Calculated properties

According to ωB97M-V/C-PCM//B3LYP-D4, the aqueous cleavage of the Si-O bond of Si-OH at a corner of the cage Si4O6, whose other corners bear H (a cluster model of SiO2) by H3PO4 (3 extra explicit H2O, [etchant] = 1 M, associative pathway) (remark: this method missed its lab check) has a Gibbs energy barrier at 25 °C (largest rise from the reactants or any minimum reached first) of 48.9 kJ/mol and a log10 of the Eyring rate per bond in s⁻¹ (25 °C, 1 mol/L of etchant) of 4.2.
At the PBEsol at r²SCAN's lattice level, an oxygen self-interstitial (O_i) in alpha-quartz SiO2 (P3221) (charge -1, C1 symmetry, atom: the defect's O, with 2 Si and 1 O as neighbours) shows a single-atom (Einstein) wavenumber (stiffest axis, with all other atoms held) of 644 cm-1.
At the ωB97M-V/SMD//B3LYP-D4 level, rupture of the silicon–carbon bond of the low-k organosilicate model compound SiF3-CH3 by the OH⁻ anion in an aqueous medium (2 extra explicit H2O, [etchant] = 1 M, associative pathway) (remark: this method missed its lab check) shows a gas-phase electronic part of the Gibbs energy barrier at 25 °C of 166.9 kJ/mol, a continuum solvation part of the Gibbs energy barrier at 25 °C of -18.9 kJ/mol, a zero-point part of the Gibbs energy barrier at 25 °C of -11.2 kJ/mol, a thermal enthalpy part of the Gibbs energy barrier at 25 °C of -3.2 kJ/mol and an entropic (-TΔS) part of the Gibbs energy barrier at 25 °C of 8.3 kJ/mol.
According to ωB97M-V/SMD//B3LYP-D4, the fourth intermediate in the aqueous cleavage of the Si-N bond of SiF3-NH2 (a cluster model of silicon nitride) by OH⁻ (3 further explicit waters, etchant at 1 mol/L, associative path; at this point: adduct) has a Si-N Wiberg bond order (bond to the leaving group) of 0.40, an intrinsic atomic orbital charge on the central Si of 1.97 e, an intrinsic atomic orbital charge on the leaving N of -0.77 e and a Si-O Wiberg bond order (new bond) of 0.91.
According to DFT-r2SCAN, a substitutional fluorine impurity (F_O) in an amorphous oxide of In and Ga in the atomic ratio 1:5 (charge -1, as a fluoride ion, with two electrons trapped near it, with F bonded to Ga at 1.85 Å, Ga at 2.03 Å) (remark: a learned potential made the glass) has a highest harmonic wavenumber of the defect's atoms, with the host held of 458 cm-1 and a Bader charge of that F of -0.79 e.
At the r²SCAN+rVV10 level, the reaction pyridine → C5H4N* + H* (by C-H scission) on wz-CoO(0001) with 5.7 bridging OH nm⁻², as a model of the native oxide on cobalt (lateral cell area: 1.40 nm²) (remark: other bonds change too) shows a H-O distance at the transition state (a bond that the reaction forms) of 1.29 Å, a C-Co distance at the transition state (a bond that the reaction forms) of 2.13 Å, a C-H distance at the transition state (a bond that the reaction breaks) of 1.38 Å, a lower bound on the transition state's imaginary frequency of 1179 cm-1 and a zero-point correction to the transition-state energy (relative to the separated reactants) of -0.13 eV.
At the PBEsol ΔSCF on r²SCAN+rVV10 geometries level, a C atom (bonded to 3 H and C; one of 4 alike) of intact adsorbed Hf(OEt)4 on hydroxylated α-Al2O3(0001), with 15.3 bridging OH per nm² (coverage 0.73 per nm²) (remark: not checked against measurements) shows a core-level C 1s binding-energy shift (relative to C bonded to 3 H and C in gaseous Hf(OEt)4) of -0.83 eV.
According to RPBE//rev-vdW-DF2, Ni(111) with adsorbed Ni(CO)2 (remark: the same calculation in rev-vdW-DF2 missed its lab check) has a formation energy (against Ni(s), CH4(g), H2O(g) and H2(g)) of 3.66 eV.
According to PBE0-D3(BJ)//ωB97X-D3(BJ), gaseous Mg(OAc)2 (name: bis(acetato)magnesium) (remark: not checked against measurements; the ion is at best metastable) has an adiabatic electron affinity of -0.02 eV and an anion vertical detachment energy of 0.87 eV.
At the r²SCAN with HSE06 band edges level, zinc in an interstitial position (Zn_i) in β-Si3N4 (P63/m) (dopant-favourable growth limit, μ_Zn − μ_Zn(elemental) = 0 eV) (remark: a lower state may be missing; not checked against measurements) shows a formation energy with Fermi level at valence band top (charge +2) of -1.30 eV, a formation energy with Fermi level at valence band top (charge +1) of 1.16 eV, a formation energy with Fermi level at valence band top (charge 0) of 4.20 eV, a formation energy with Fermi level at valence band top (charge -1) of 9.77 eV, a formation energy with Fermi level at valence band top (charge -2) of 14.68 eV and a formation energy with Fermi level at valence band top (charge -3) of 20.58 eV.
At the optB88-vdW//rev-vdW-DF2 level, MoBr* + H* → Mo* + HBr* on tetragonal MoSi2 (112), Si-terminated surface (remark: this method puts whole depositions too far uphill) shows a reaction energy (each species adsorbed separately) of 2.52 eV.
According to r²SCAN-D4//ωB97X-D3(BJ), the gas-phase dissociative ionization e⁻ + TMDSO → (CH3)2SiHOSiH(CH2)CH3⁺ (rearranged) + H + 2 e⁻ (parent molecule: 1,1,3,3-tetramethyldisiloxane) (remark: not checked against measurements) has a thermochemical threshold energy at 0 K of 9.75 eV.
At the HSE06 on r²SCAN geometries level, an In atom (neighbours O at 2.07, 2.11, 2.13, 2.15 and 2.23 Å; nearest metal Ga at 3.20 Å; 2.54 Å from the defect) at an O vacancy (charge +1; the missing O was bonded to 3 In and 1 Ga; nearest metals Ga at 1.8 Å, In at 2.3 Å, In at 2.5 Å, In at 2.7 Å and Ga at 3.3 Å) in underdense amorphous InGaZnO4 of density 5.53 g/cm³ (remark: not checked against measurements; a learned potential made the glass; this method's Ga and In couplings were 30 to 70% too small in two measured radicals; the isotropic part lacks core polarization; this form is never the stable one in HSE06) shows an isotropic ¹¹⁵In hyperfine coupling of 47.1 MHz, a principal ¹¹⁵In hyperfine value (smallest in size) of 44.3 MHz, a principal ¹¹⁵In hyperfine value (middle in size) of 44.5 MHz and a principal ¹¹⁵In hyperfine value (largest in size) of 52.4 MHz.
According to RPBE//rev-vdW-DF2, the reaction SiF* + H* → HF* + Si* on Ni/Si-terminated NiSi(111) has an activation barrier from the separately adsorbed reactants of 2.23 eV.
At the ωB97M-V//r²SCAN+rVV10 level, the reaction Zn* + pyridine(g) → Zn(py)* (py = pyridine) at a top Zn atom (originally bonded to 5 F) on ZnF2 (110) surface (lateral cell area of 1.65 nm²) (remark: not checked against measurements) shows a reaction energy of the ligand's uptake of -1.68 eV.
At the PBEsol on HSE06 geometries level, lithium on the hafnium site (Li_Hf) in baddeleyite-type HfO2 (charge -2, spin 1/2, about C1 symmetry, nucleus: Hf with 7 O at 2.03 to 2.22 Å, 2.14 Å from the atom with the most spin) (remark: this charge is never the stable one) shows a net spin on the atom (in its Voronoi cell) of -0.012 electrons.